Task: estimate the vdW-DF-cx result for TiO2-II (Pbcn) (+3% biaxial strain in the (010) plane).
Answer: direction-averaged hole mass m_h (harmonic mean) 1.542 m_0, E_strained − E_unstrained 20.77 meV/atom and average in-plane stress (σ_xx + σ_yy)/2 (tensile > 0) 10.79 GPa
In the lab, unstrained TiO2 (anatase, I41/amd) shows a hole mass of 0.8 m_e.

Q: What does r²SCAN give for Tl₂InSbS₄ (P4̄2c)?
A: The direction-averaged hole mass m_h (harmonic mean) is 0.653 m_0.

Task: estimate the PBE result for a two-dimensional crystal of GeSe.
Answer: direction-averaged hole mass m_h (harmonic mean) 0.197 m_0

Task: estimate the PBE+D3 result for InGaO3 (Cm) (+1.5% uniaxial strain along [010]).
Answer: direction-averaged hole mass m_h (harmonic mean) 2.466 m_0, E_strained − E_unstrained 1.682 meV/atom and σ (uniaxial, tension positive) 2.863 GPa

Q: What does PBEsol give for ScBi₂GaO₆ (R3) (on the lattice of ScBi2AlO6) (remark: doubtful)?
A: The direction-averaged hole mass m_h (harmonic mean) is 4.114 m_0.

Q: What does r²SCAN give for SnLa₂TiO₆ (R3̄) (remark: doubtful)?
A: The direction-averaged hole mass m_h (harmonic mean) is 0.672 m_0.

Q: What does LDA give for hexagonal delafossite YCuO₂ (at 12 GPa) (remark: doubtful)?
A: The direction-averaged hole mass m_h (harmonic mean) is 1.613 m_0.

Q: What does rev-vdW-DF2 give for MnNiP2S6 (C2) (remark: doubtful: the gap is so narrow that the bands may be inverted)?
A: The direction-averaged hole mass m_h (harmonic mean) is 0.736 m_0.

Task: estimate the r²SCAN result for YScAlN3 (Imm2).
Answer: direction-averaged hole mass m_h (harmonic mean) 0.432 m_0

Task: estimate the GLLB-SC result for a sheet of BiSb3S6.
Answer: direction-averaged hole mass m_h (harmonic mean) 0.778 m_0

Q: What does r²SCAN give for MgZnHf2O6 (R3) (remark: doubtful)?
A: The direction-averaged hole mass m_h (harmonic mean) is 2.333 m_0.

Q: What does r²SCAN give for a two-dimensional crystal of ordered In₀.₅Ga₀.₅S (+2% biaxial strain in its plane) (remark: doubtful)?
A: The direction-averaged hole mass m_h (harmonic mean) is 2.776 m_0.

Task: estimate the PBE result for Ga7P6As (R3m) (+4.5% shear strain between [0001] and [1-100]).
Answer: direction-averaged hole mass m_h (harmonic mean) 0.210 m_0, E_strained − E_unstrained 6.109 meV/atom and stress in shear 2.068 GPa

Task: estimate the PBE result for GaAl₃P₃As (Cm) (+2% biaxial strain in the (001) plane, other dimensions held).
Answer: direction-averaged hole mass m_h (harmonic mean) 0.261 m_0

Q: What does BLYP+D3 give for Mg₂Zn₂S₃Se (P3m1) (+2.4% biaxial strain in the (10-10) plane, other dimensions held)?
A: The direction-averaged hole mass m_h (harmonic mean) is 0.624 m_0, the E_strained − E_unstrained is 11.44 meV/atom and the average in-plane stress (σ_xx + σ_yy)/2 (tensile > 0) is 3.283 GPa.

Task: estimate the PBE result for cubic perovskite KZnF3 (Pm-3m) (remark: doubtful).
Answer: direction-averaged hole mass m_h (harmonic mean) 1.272 m_0